RPBE//r2SCAN+rVV10 run on Ge(111) whose top-layer Ge atoms each carry one Cl, etch step (*Ge)3GeCl + HCl(g) → (*Ge)2GeCl2 + *GeH (HCl breaking the Ge-Ge back bond), lateral cell area of 1.25 nm² (remark: r2SCAN+rVV10 missed its lab check on barriers) finished: activation energy from the adsorbed state = 3.13 eV, energy of the TS referenced to the separated reactants = 3.18 eV, activation barrier in the reverse direction = 1.13 eV, overall barrier (largest rise from any state to a later one) = 3.18 eV
HSE06 on r2SCAN geometries run on a-InGaZnO (In:Ga:Zn = 2:1:1), O atom (bonded to 1 In, 1 Ga and 1 Zn; 2.45 Å from the defect) at interstitial H (charge -1; as H on metal; nearest metals Zn at 1.6 Å, Ga at 1.8 Å, In at 3.0 Å, In at 3.2 Å and Zn at 3.3 Å) (remark: such values missed their lab check; a learned potential made the glass; usually not the lowest form at this charge) finished: oxygen-17 quadrupolar coupling C_Q = 5.38 MHz
B3LYP-D4/C-PCM with 12 explicit outer waters run on neutral complex [Co(H₃SiO₄)(OH)(H₂O)₄] in water, octahedral, quartet, ligand bound by 1 O, protonated at O ×3; ligand, in any protonation state: silicate finished: mean length of the bonds between Co and ligand O = 2.110 Å, mean Co–O(hydroxo) distance = 2.055 Å, average Co–O distance to the coordinated water molecules = 2.200 Å, number of hydrogen bonds accepted from the solute by outer-shell water molecules = 8, number of solute–outer water hydrogen bonds with the solute as acceptor = 9
r2SCAN+rVV10 run on NH₂-covered SiO₂(101) in the α-cristobalite phase with an areal density of 4.9 NH₂/nm², reaction aniline → NHPh* + H* (by N-H scission, opening one of the surface's Si-O bonds), lateral cell area: 1.63 nm² (remark: the slab has a lower form; the surface is metastable, as it has a lower form) finished: d_TS(H–O) of the bond formed in the reaction = 1.06 Å, d_TS(N–Si) of the bond formed in the reaction = 1.91 Å, N–H separation at the saddle point for the bond that breaks = 1.48 Å, O–Si separation at the saddle point for the bond that breaks = 1.94 Å, lower bound on the imaginary frequency of the transition state = 168 1/cm
PBEsol on r2SCAN geometries run on TaSi2 (space group P6222), Na on Ta's site, rich limits set by the pure elements or spontaneous vacancies, ignoring other compounds (remark: not checked against measurements) finished: heat of solution of bulk sodium at the Ta-rich limit = 3.84 eV, heat of solution of bulk sodium at the Si-rich limit = 2.10 eV
r2SCAN+rVV10 run on one Cu atom on free-standing graphene with a six-atom hole (one ring) whose 6 rim atoms are replaced by O, where it lands, in a periodic sheet of 66 atoms finished: work function of the atom-bearing side = 3.99 eV
PBEsol run on hydroxylated alpha-Al₂O₃ (0001) carrying 15.3 × 10¹⁴ bridging OH/cm², band of the bend of OH bonded to two Al (mixed with the bend of OH bonded to two Al and Hf; the higher in wavenumber of 2 such; 5 modes per cell) at the reacting site after the step O-H* + HfI4 → O-HfI3* + HI, lateral cell size 1.4 nm² (remark: not checked against measurements; the product may have lower forms; rough, from few k-points) finished: infrared intensity per cell, sum of the two in-plane polarizations = 1000 km/mol
PBEsol + Boltzmann transport with a constant relaxation time run on hexagonal SnAuY (space group P6₃mc, no. 186), r2SCAN-optimized geometry (remark: the same calculation in r2SCAN missed its lab check on Hall coefficients for a constant mean free path; the mean Hall coefficient's sign depends on the scattering that is assumed) finished: 295 K ordinary Hall coeff. (low field, B along a, − for electrons, + for holes) = 75.3 ×10⁻¹⁰ m³/C, low-field ordinary Hall coeff. (295 K, B ∥ c, n-type negative) = 133 ×10⁻¹⁰ m³/C, ordinary R_H at 295 K (low-field limit, directional average, negative if electron-like) = 94.5 ×10⁻¹⁰ m³/C
r²SCAN run on amorphous form of InGaZnO₄, In atom (bonded to 6 O; 3.17 Å from the defect) at an O vacancy (charge +2; the missing O was bonded to 1 In and 3 Zn; nearest metals Zn at 2.0 Å, Zn at 2.1 Å, In at 2.3 Å, Zn at 2.6 Å and In at 3.2 Å) (remark: such values missed their lab check, which had only other elements; a learned potential made the glass) finished: C_Q (e²qQ/h) of ¹¹⁵In = -132 MHz, η_Q = 0.54
scalar-relativistic PBE0 run on isolated system of one neutral ruthenium atom and one neutral lead atom, lowest-energy electronic solution found, classical scattering integral over the repulsive part of the pair potential, energy as E_CM (remark: not checked against measurements) finished: cross section for momentum transfer at an energy of 100 eV = 5.69 Å², cross section for momentum transfer at an energy of 300 eV = 3.70 Å², cross section for momentum transfer at an energy of 1000 eV = 2.12 Å², cross section for momentum transfer at an energy of 3000 eV = 1.19 Å²
optB88-vdW//rev-vdW-DF2 run on reaction CHC* → CH* + C* on Ru(0001) precovered with 3.9 CN per nm², simulation cell of 1.02 nm² in the surface plane (remark: not checked against measurements) finished: energy of reaction with all species adsorbed separately = -0.09 eV
r2SCAN with semicore states run on a-InGaZnO (In:Ga:Zn = 5:1:3), O atom (bonded to 3 In and 1 Zn at 1.99 to 2.34 Å), quenched, defect-free, sample ID 4 (remark: such values missed their lab check; a learned potential made the glass) finished: oxygen-17 quadrupolar coupling C_Q = -1.87 MHz
transition-state theory with Eckart tunneling on ωB97M-V//ωB97X-D3(BJ) run on vapor-phase conversion of AlF₃ and SiH₃ into AlF₂ and SiH₃F by an abstraction mechanism finished: log10 of the ratio of reaction rate to collision rate at 100 °C in the high-pressure limit = -5.8, log10 of the ratio of reaction rate to collision rate at 200 °C in the high-pressure limit = -5.3, log10 of the ratio of reaction rate to collision rate at 300 °C in the high-pressure limit = -5.0, log10 of the ratio of reaction rate to collision rate at 400 °C in the high-pressure limit = -4.7
TASK on r2SCAN geometries run on Cl-substituted SnO₂ (P42/mnm, 1.56% of the O sublattice, dopant concentration 8.6×10²⁰ cm⁻³), periodically repeated neutral impurities of C_2v symmetry, r2SCAN lattice of the pure host, spin-orbit coupling not included (remark: not checked against measurements; another form is close in energy, and other methods may prefer it) finished: number of conduction-band electrons per donor = 1
PBE0-D3(BJ)//ωB97X-D3(BJ) run on gas-phase protolysis Ir(MeCp)(cod) + HCOOH → Ir(HCOO)(cod) + MeCpH, MeCpH: 1-methylcyclopentadiene, cod: 1,5-cyclooctadiene (remark: the same calculation in ωB97M-V missed its lab check on transition metals' reaction enthalpies) finished: heat of reaction ΔH at 298 K = 94.3 kJ mol⁻¹
dielectric-dependent range-separated hybrid r2SCAN run on Ru_W+V_Se defect complex in free-standing 2H-WSe₂ single layer (remark: such values missed their lab check) finished: (+/0) charge transition level above the VBM = 0.49 eV, (+/0) charge transition level below the CBM = 2.09 eV, position of the +1/0 defect transition level relative to E_vac = -5.28 eV, (0/-) charge transition level above the VBM = 1.95 eV, (0/-) charge transition level below the CBM = 0.63 eV, position of the 0/-1 defect transition level relative to E_vac = -3.82 eV
r²SCAN run on interstitial O₂ molecule in 3:2:1 amorphous In-Ga-Zn oxide (ratio In:Ga:Zn), 0 charge state, spin-triplet O₂ molecule, neither O coordinated to a metal (remark: a learned potential made the glass) finished: distance between the two bonded oxygen atoms = 1.214 Å, harmonic frequency of the defect's highest localized mode with the host clamped = 1504 1/cm, average net Bader charge on that O = -0.08 e
rev-vdW-DF2 run on CH3CH2CH2CH3 adsorbed on Si-terminated HfSi(210) (axes b < c < a) finished: ΔZPVE on adsorption = 0.01 eV, Bader charge on the adsorbate (net) = -0.07 e, ΔWF on adsorption, 1.07 nm² per adsorbate = -0.44 eV, harmonic ν_max of the adsorbate = 3015 1/cm
r2SCAN+rVV10 run on hydrogenated amorphous silicon carbonitride (SiCN:H) with 21% H (modelled as Si46N32C26H28), one H2 molecule, at one cell's lowest site, centred 2.42 Å from the nearest atom of the undisturbed glass, closest contact H to H 2.38 Å, at rest (remark: the glass is a bond-switching model; for the intact gas, which may also react with the glass) finished: ω_harm of the guest (highest mode, fixed host) = 4330 1/cm, rigid-host harmonic frequency ω of guest mode 2 (in descending order of frequency) = 270 1/cm, 3rd highest guest harmonic frequency in the frozen-host approximation = 210 1/cm, rigid-host harmonic frequency ω of guest mode 4 (in descending order of frequency) = 150 1/cm, rigid-host harmonic frequency ω of guest mode 5 (in descending order of frequency) = 120 1/cm
ωB97M-V/SMD//B3LYP-D4 run on the second transition state in the aqueous cleavage of the Si-N bond of Si(NH2)2-NH in the ring Si(NH2)2NH(SiH2NH) (a cluster model of silicon nitride) by F⁻, 3 further explicit waters, etchant at 1 mol/L, associative path; at this point: H transfer finished: WBI of the Si–N bond to the leaving group = 0.43, IAO charge on the central Si atom = 1.75 e, IAO partial charge of the leaving nitrogen atom = -1.08 e
transition-state theory on r2SCAN+rVV10 run on Si(100)-2×1 fully covered by H–Si–Si–OH dimers with the same orientation along the row, butanethiol adsorbed, lateral cell area: 1.18 nm² (remark: not checked against measurements) finished: Arrhenius activation energy for molecular desorption (250 °C) = 0.54 eV, lg(A/s⁻¹) for desorption of the undissociated molecule, T = 250 °C = 17.8, lg(k_des/s⁻¹), molecular desorption, T = 150 °C = 11.3, lg(k_des/s⁻¹), molecular desorption, T = 250 °C = 12.6
HSE06-D3(BJ)//r2SCAN+rVV10 run on GaN(10-10), with one OH on each top Ga and one H on each top N, etch step *Ga + *OH + HCl(g) → *Ga-Cl + H2O(g) (HCl turning OH into H2O), 0.99 nm² cell (remark: the saddle covers only a later part of the step) finished: calculated energy gap E_g of the thin slab with its surface states at the transition state = 3.82 eV
PBEsol run on WSi₂, [11̄0] step on the (110) surface, C11b structure, unreconstructed, one layer high, from the vicinal (3 3 -2) surface with terraces 11.7 Å wide, lowest-energy edge termination in PBEsol at midway chemical potentials, whose least coordinated atom is Si with 5 neighbours, with 1 more Si atom per period than the crystal and its terraces would have finished: step relaxation energy per period (unrelaxed minus relaxed) = 91 meV, total coordination deficit per step period relative to the terraces (r_cut = 3.13 Å) = 4, period along the step edge = 4.53 Å, height of the surface step = 2.27 Å
r2SCAN-D4//ωB97X-D3(BJ) run on dissociative ionization of gaseous CoCl(CO)₂ by electron impact to give CoCl(CO) + CO⁺ + 2 e⁻ (remark: not checked against measurements) finished: thermochemical threshold E_th(0 K) = 15.09 eV
scalar-relativistic Hartree-Fock run on isolated system of one neutral calcium atom and one neutral lutetium atom, pair energy minus the sum of the isolated-atom energies, lowest state found (remark: not checked against measurements) finished: interatomic potential energy U(r) at r = 0.3 Å = 8147.2 eV, interatomic potential energy U(r) at r = 0.35 Å = 5423.0 eV, interatomic potential energy U(r) at r = 0.4 Å = 3725.6 eV, interatomic potential energy U(r) at r = 0.45 Å = 2597.0 eV, interatomic potential energy U(r) at r = 0.5 Å = 1848.9 eV, interatomic potential energy U(r) at r = 0.6 Å = 1009.7 eV
PBEsol run on hexagonal Co (space group P6₃/mmc, no. 194), unsupported nanowire of diameter 0.43 nm with its axis along [101̄0], made, 6-atom repeat unit (remark: a lower magnetic state may have been missed) finished: electronic density of states at the Fermi energy, N(E_F) = 1.15 states/(eV atom)
HSE06 run on Bi adatom on a freestanding 2H-WS₂ monolayer (remark: such sites, shapes and spins missed their lab check) finished: height of the Bi atom above the outermost atomic plane (q = 0) = 3.57 Å, Bader partial charge on the Bi atom, cell charge 0 = 0.05 e
r2SCAN on r2SCAN+rVV10 geometries run on gaseous tris(dimethylamino)(methyl)silane (SiMe(NMe2)3), N atom (bonded to 2 C and Si; one of 3 alike), free gas-phase molecule finished: Bader atomic charge q(N) in the electronic ground state = -1.56 e, atoms-in-molecules (AIM) charge on N with the core vacancy present and its charge counted = -1.32 e
ωB97M-V//ωB97X-D3(BJ) run on gaseous SnH2(py), name: dihydrido(pyridine)tin (remark: not checked against measurements) finished: vertical IP = 7.38 eV, adiabatic ionization energy = 6.83 eV, VEA = 0.21 eV, AEA = 0.61 eV, first VDE of the corresponding monoanion = 0.86 eV
PBEsol ΔSCF on r2SCAN+rVV10 geometries run on bare (101̄0) facet of hexagonal wurtzite ZnO, C atom (in C9H24HfN3; bonded to 2 H, N and C; one of 3 alike) of the adsorbed product of the step Hf(NEtMe)4 → Hf(NEtMe)3* + NEtMe*, adsorption density 0.75 nm⁻² (remark: not checked against measurements; the product may have lower forms) finished: C 1s binding energy shift relative to C bonded to 2 H, N and C in gas-phase Hf(NEtMe)4 = -0.08 eV
r2SCAN+rVV10 run on unsupported 8-cation-layer HfO₂ (110) slab cleaved from the monoclinic P21/c phase, double-sided H₂O adsorption, 4 per side per 38 Å² cell (remark: not checked against measurements) finished: ECoN in cation layer 1 from the surface (mean of both sides) = 6.7, ECoN in cation layer 2 from the surface (mean of both sides) = 6.8, ECoN in cation layer 3 from the surface (mean of both sides) = 6.7, ECoN in cation layer 4 from the surface (mean of both sides) = 6.8
r2SCAN + T-matrix and Boltzmann transport run on cubic BAs (space group F4̄3m, no. 216), nitrogen atom occupying an arsenic lattice site (N(As)), net charge -1 e, 1 unpaired e⁻, N relaxed away from the ideal site, free-carrier scattering not included (remark: this method missed its lab check on dopants that give free carriers; leaves out scattering by the defect's spin or reorientation) finished: defect concentration at which κ_latt(300 K) is 10% below its defect-free value = 5.1e+17 cm⁻³, defect concentration at which κ_latt(300 K) is 50% below its defect-free value = 5.2e+18 cm⁻³